First-principles data

Compound  Space group  Theory  Result  lab value
HfSiCSn  P3m1, no. 156  rVV10  calculated density 7.630 g cm⁻³; average nearest-neighbor distance ⟨d<sub>NN</sub>⟩ 2.289 Å; unit-cell edge length a 3.250 Å; unit-cell edge length c 24.07 Å; mean first-shell distance at the Hf site 3.042 Å  -
1T-PtSe2  P-3m1  PBE+D3(BJ)  calculated density 9.876 g cm⁻³; average nearest-neighbor distance ⟨d<sub>NN</sub>⟩ 2.526 Å; unit-cell edge length a 3.772 Å; unit-cell edge length c 4.819 Å; avg. NN distance at the Pt site (6 neighbors) 2.526 Å  density 9.53 g/cm³, a = 3.724, c = 5.062 Å (trigonal, C6)
PbCdGeS<sub>4</sub>  I-4, no. 82  PBEsol  calculated density 4.542 g cm⁻³; average nearest-neighbor distance ⟨d<sub>NN</sub>⟩ 2.358 Å; unit-cell edge length a 6.551 Å; unit-cell edge length c 8.867 Å; avg. NN distance at the S site (3 neighbors) 2.535 Å  -
ruthenium arsenide  P6<sub>3</sub>/mmc, no. 194  r2SCAN  calculated density 9.206 g cm⁻³; average nearest-neighbor distance ⟨d<sub>NN</sub>⟩ 2.515 Å; unit-cell edge length a 3.629 Å; unit-cell edge length c 5.566 Å; d<sub>min</sub>(Ru–any atom) 2.515 Å  -
RhCo<sub>2</sub>Al<sub>3</sub>  P-3m1, no. 164  PBE  calculated density 6.789 g cm⁻³; average nearest-neighbor distance ⟨d<sub>NN</sub>⟩ 2.481 Å; unit-cell edge length a 4.107 Å; unit-cell edge length c 5.052 Å; avg. NN distance at the Co site (8 neighbors) 2.512 Å  -
Co<sub>3</sub>Ni<sub>3</sub>Cd<sub>2</sub>N<sub>2</sub>  P4mm, no. 99  PBEsol  calculated density 9.233 g cm⁻³; average nearest-neighbor distance ⟨d<sub>NN</sub>⟩ 2.046 Å; unit-cell edge length a 3.793 Å; unit-cell edge length c 7.573 Å  -
MgCd<sub>2</sub>S<sub>3</sub>  Immm, no. 71  PBEsol  calculated density 5.017 g cm⁻³; average nearest-neighbor distance ⟨d<sub>NN</sub>⟩ 2.646 Å; unit-cell edge length a 3.777 Å; b lattice parameter 5.339 Å; unit-cell edge length c 11.33 Å; avg. NN distance at the S site (6 neighbors) 2.671 Å  -
Mg<sub>6</sub>HgS<sub>7</sub>  R-3m, no. 166  PBE  calculated density 3.675 g cm⁻³; average nearest-neighbor distance ⟨d<sub>NN</sub>⟩ 2.629 Å; unit-cell edge length a 3.731 Å; unit-cell edge length c 64.17 Å; avg. NN distance at the Hg site (6 neighbors) 2.760 Å  -